Calculated properties

We ran RPBE ΔSCF on r2SCAN+rVV10 geometries on a Ta atom (bonded to 5 N) of gaseous pentakis(dimethylamido)tantalum (Ta(NMe2)5) (free molecule) (remark: its lab check passed, but lacked some of these elements; its calibration, in a metal, may not carry over; less sure for a transition metal in a compound) and found that its core-level Ta 4f7/2 binding energy (from the vacuum level, calibrated to one measured line) is 29.01 eV. We ran PBEsol ΔSCF on r2SCAN+rVV10 geometries on a Ta atom (bonded to 5 N) of intact adsorbed Ta(NMe2)5 on unpassivated silicon (100) in the p(2×2) tilted-dimer structure (areal coverage of 0.85 per square nanometer) (remark: its lab check passed, but had no case like this; partly dissociated, with a bond stretched by over 18%; its calibration, in a metal, may not carry over; at best metastable, as a reacted form is lower; less sure, as electrons probably drifted into a level that the hole pulls down; less sure for a transition metal in a compound) and found that its core-level Ta 4f7/2 binding energy (from the vacuum level of the adsorbate-free surface, calibrated to one measured line) is 30.24 eV. When a surface Ta atom (bonded to 5 N, and to O of the adsorbate; 0.5 Å below the adsorbate-free surface's top heavy atom; one of 2 alike) beside reacted acetylacetone (enol) (split into C5H7O (on Ta) and OH (on Ta)) on adsorbate-free cubic-phase TaN(100) with structural distortion (areal coverage of 0.65 per square nanometer) is calculated with RPBE ΔSCF on r2SCAN+rVV10 geometries (remark: its lab check passed, but had no case like this; the thin slab distorts; the surface is metastable, as it has a lower form; the slab is probably too thin, so it may be 0.4 eV off; its calibration, in a metal, may not carry over; other products may be lower), the core-level Ta 4f7/2 binding energy (from the Fermi level, calibrated to one measured line) is 23.94 eV. We ran RPBE ΔSCF on r2SCAN+rVV10 geometries on a surface Ta atom (bonded to 10 Ta, and to O of the adsorbate; level with the adsorbate-free surface's top heavy atom; one of 3 alike) beside reacted acetic acid (split into C2H3O (on Ta) and OH (on Ta)) on Ta(110) (clean surface) (areal coverage of 0.81 per square nanometer) (remark: other products may be lower) and found that its core-level Ta 4f7/2 binding energy (from the Fermi level, calibrated to one measured line) is 22.14 eV and its core-level Ta 4f7/2 binding-energy shift (relative to the substrate's own line) is 0.57 eV.